We ran DFT-r2SCAN on Ti2TaAl3 (space group Cmmm) and found that its enthalpy of formation is -0.41 eV per atom.
We ran TM on TaTiNi2 (space group P4/mmm) and found that its enthalpy of formation is -0.18 eV per atom.